cubic Cu16 Mg6 Si7 (Fm-3m), neutral silicon-site vacancy (V$_{Si}$), under Si-rich growth conditions, 4a site at x = 0, y = 0, z = 0 / r²SCAN (remark: ends as Cu on Si's site beside a vacancy of Cu) / formation enthalpy 1.4 eV
tetragonal Al2 Sb1 Y5 (I4/mcm), (101) face, top layer a half layer of Y, then Y and Al / r²SCAN / scalar surface stress ½ Tr f (positive if tensile) 0.7 N/m
MnCoSi$_{0.25}$Ge$_{0.75}$ (Pnma), statistically disordered mixed crystal / r²SCAN / average Mn–Si nearest-neighbor distance 2.58 Å / average Mn–Ge nearest-neighbor distance 2.61 Å / average Co–Si nearest-neighbor distance 2.25 Å / average Co–Ge nearest-neighbor distance 2.32 Å
trigonal Fe1 Ge2 La6 S14 (P3), (10-10) face, top layer S, then S, La, GeS, LaS, S, La, S, S and Fe, from the bulk band edges / HSE / electron affinity χ 3.5 eV